First-principles data

Compound, Space group, Case, Functional, Result
tetragonal In3AgSb2Te2, "P-4m2, #115", -, optB88-vdW, softest optical mode frequency at q = 0 (negative if unstable) 24.70 cm^-1
TiNiP, P-6m2, -, PET-OMat-S (machine-learned potential), softest optical mode frequency at q = 0 (negative if unstable) 137.7 cm^-1
orthorhombic ordered Ga0.5Al0.5Sb, "Pmc21, #26", -, GGA-PBEsol, "softest optical mode frequency at q = 0 (negative if unstable) 37.89 cm^-1; lattice thermal conductivity at room temperature, averaged over x, y and z 26.77 W m-1 K-1; orientation-averaged phonon thermal conductivity at room temperature for isotopically pure material 27.28 W m-1 K-1"
Zr2AgAl, P4/mmm, "+1.5% uniaxial strain along [110], other dimensions held", PET-OMAD-S (machine-learned potential), softest optical mode frequency at q = 0 (negative if unstable) 99.90 cm^-1
tetragonal ordered Ta0.5Nb0.5Au, "P4/mmm, #123", -, PET-OMat-S (machine-learned potential), softest optical mode frequency at q = 0 (negative if unstable) 74.65 cm^-1
Hg3ZnSeTe3, Pmm2, +0.8% biaxial strain in the (001) plane, r²SCAN, softest optical mode frequency at q = 0 (negative if unstable) 18.00 cm^-1
rhombohedral SnAuCu, "R-3m, #166", -, GGA-PBEsol, softest optical mode frequency at q = 0 (negative if unstable) 33.71 cm^-1
Ni2AuGa, P4/mmm, -1.2% biaxial strain in the (001) plane, GGA-PBEsol, softest optical mode frequency at q = 0 (negative if unstable) 99.11 cm^-1
rhombohedral InZnPdBa, "R3m, #160", -, HSEsol, softest optical mode frequency at q = 0 (negative if unstable) 58.53 cm^-1
Rb2H2S, C2/c, -, r²SCAN, softest optical mode frequency at q = 0 (negative if unstable) 33.58 cm^-1; mean clamped-ion dielectric constant 3.116; zero-frequency electronic refractive index (directional average) 1.765
monoclinic MoW2S6, "Cm, #8", (001)-plane biaxial strain: -1.2%, rVV10, softest optical mode frequency at q = 0 (negative if unstable) 104.8 cm^-1
NbAu, P4/nmm, -, r²SCAN, softest optical mode frequency at q = 0 (negative if unstable) 49.45 cm^-1